Calculated properties

a-SiCN:H with 21 at.% H (modeled as Si46N32C26H28), one NO molecule, at one cell's bottleneck, in a ring of 9 Si, 4 C and 5 N atoms, centred 1.43 Å from the nearest atom of the undisturbed glass, closest contact N to H 1.84 Å by PBE0-D3(BJ) on r²SCAN+rVV10 geometries (remark: not checked against measurements; the glass is a bond-switching model; the search can miss sites where the gas takes an electron or reacts; for the intact gas, which may also react with the glass) => barrier to permeation (highest point of the easiest path through the glass, relative to the free gas) 1.81 eV, barrier to diffusion (highest point of the easiest path through the glass, relative to the lowest site) 1.81 eV
porous organosilicate glass (SiCOH) with two methyl groups to three Si (modelled as Si27C18O45H54), one CO2 molecule, at one cell's bottleneck, centred 2.25 Å from the nearest atom of the undisturbed glass, closest contact O to H 2.63 Å by r²SCAN+rVV10 (remark: not checked against measurements; the glass is a bond-switching model; the gas only turns or shifts at the saddle; the top is approximate, as no saddle converged) => barrier to permeation (highest point of the easiest path through the glass, relative to the free gas) -0.20 eV, barrier to diffusion (highest point of the easiest path through the glass, relative to the lowest site) 0.24 eV, zero-point correction to the barrier to permeation 0.02 eV
densified vitreous SiO2, one CH4 molecule by r²SCAN on r²SCAN+rVV10 geometries (remark: not checked against measurements; the glass is a bond-switching model) => barrier to permeation (highest point of the easiest path through the glass, relative to the free gas, median over 5 cells) 2.93 eV, barrier to diffusion (highest point of the easiest path through the glass, relative to the lowest site, median over 5 cells) 2.66 eV
BPSG (Si28B6P4O75 model, Si:B:P = 14:3:2), one CO molecule, at one cell's bottleneck, in a ring of 5 Si, 1 B, 1 P and 7 O atoms, centred 2.26 Å from the nearest atom of the undisturbed glass, closest contact C to B 2.58 Å by r²SCAN on r²SCAN+rVV10 geometries (remark: not checked against measurements; the glass is a bond-switching model) => barrier to permeation (highest point of the easiest path through the glass, relative to the free gas) 0.88 eV, barrier to diffusion (highest point of the easiest path through the glass, relative to the lowest site) 0.92 eV
non-crystalline silicon oxycarbide containing 9 atom % C but no H (simulation cell Si42C10O64), one HF molecule, at one cell's bottleneck, in a ring of 9 Si and 9 O atoms, centred 2.42 Å from the nearest atom of the undisturbed glass, closest contact H to O 1.57 Å by PBE0-D3(BJ) on r²SCAN+rVV10 geometries (remark: not checked against measurements; the glass is a bond-switching model; for the intact gas, which may also react with the glass) => barrier to permeation (highest point of the easiest path through the glass, relative to the free gas) -0.16 eV, barrier to diffusion (highest point of the easiest path through the glass, relative to the lowest site) 0.36 eV
organosilicate glass (SiCOH) with 25% of its bridges as Si-CH2-Si (Si32C16O48H32 model), one Ne atom, at one cell's bottleneck, centred 1.85 Å from the nearest atom of the undisturbed glass, closest contact Ne to H 2.07 Å by r²SCAN+rVV10 (remark: not checked against measurements; the glass is a bond-switching model) => barrier to permeation (highest point of the easiest path through the glass, relative to the free gas) 0.04 eV, barrier to diffusion (highest point of the easiest path through the glass, relative to the lowest site) 0.17 eV, zero-point correction to the barrier to permeation 0.02 eV
fluorinated silicate glass (SiOF) containing 7 at.% F (Si36F8O68 cell), one H2O molecule, at one cell's bottleneck, in a ring of 10 Si and 10 O atoms, centred 2.37 Å from the nearest atom of the undisturbed glass, closest contact H to F 1.80 Å by r²SCAN+rVV10 (remark: not checked against measurements; the glass is a bond-switching model) => barrier to permeation (highest point of the easiest path through the glass, relative to the free gas) -0.19 eV, barrier to diffusion (highest point of the easiest path through the glass, relative to the lowest site) 0.37 eV, zero-point correction to the barrier to permeation 0.07 eV
a-SiOCN (11 at.% H, Si40O40N18C10H14 supercell), one HF molecule, at one cell's bottleneck, centred 2.16 Å from the nearest atom of the undisturbed glass, closest contact H to N 2.16 Å by r²SCAN+rVV10 (remark: not checked against measurements; the glass is a bond-switching model; for the intact gas, which may also react with the glass; the gas only turns or shifts at the saddle) => barrier to permeation (highest point of the easiest path through the glass, relative to the free gas) -0.03 eV, barrier to diffusion (highest point of the easiest path through the glass, relative to the lowest site) 0.75 eV, zero-point correction to the barrier to permeation 0.04 eV
hydrogenated amorphous carbon (a-C:H) with 36% H (modelled as C96H54), one Ne atom, at one cell's bottleneck, in a ring of 26 C atoms, centred 1.43 Å from the nearest atom of the undisturbed glass, closest contact Ne to H 1.92 Å by PBE0-D3(BJ) on r²SCAN+rVV10 geometries (remark: not checked against measurements; the glass is a bond-switching model) => barrier to permeation (highest point of the easiest path through the glass, relative to the free gas) 1.06 eV, barrier to diffusion (highest point of the easiest path through the glass, relative to the lowest site) 1.15 eV
Si4O5N2 (amorphous), one CO molecule, at one cell's bottleneck, in a ring of 8 Si, 3 N and 5 O atoms, centred 1.92 Å from the nearest atom of the undisturbed glass, closest contact C to O 2.34 Å by r²SCAN on r²SCAN+rVV10 geometries (remark: not checked against measurements; a learned potential made the glass; for the intact gas, which may also react with the glass) => barrier to permeation (highest point of the easiest path through the glass, relative to the free gas) 1.27 eV, barrier to diffusion (highest point of the easiest path through the glass, relative to the lowest site) 1.14 eV
SiO2 (amorphous, Si:OH = 6:1, model formula Si36O75H6), one H2O molecule by r²SCAN+rVV10 (remark: not checked against measurements; the glass is a bond-switching model; in some cells a lower path may be missing) => barrier to permeation (highest point of the easiest path through the glass, relative to the free gas, median over 5 cells) 0.10 eV, barrier to permeation with zero-point energy (highest point of the easiest path through the glass, relative to the free gas, median over 5 cells) 0.21 eV, barrier to diffusion (highest point of the easiest path through the glass, relative to the lowest site, median over 5 cells) 0.87 eV, barrier to diffusion with zero-point energy (highest point of the easiest path through the glass, relative to the lowest site, median over 5 cells) 0.85 eV